DFT results

Within r2SCAN+rVV10, a 5-layer stack of BN in Ab Bc Ca Bc Ca stacking (sites lettered from the bottom, anions in capitals) (remark: not checked against measurements) is found to have an E_C(M) − E_vac,top of -1.086 eV, a CBM weight on layer 1 from the bottom of 7 %, a CBM weight on layer 2 from the bottom of 22 %, a CBM weight on layer 3 from the bottom of 50 %, a CBM weight on layer 4 from the bottom of 17 % and a CBM weight on layer 5 from the bottom of 5 %.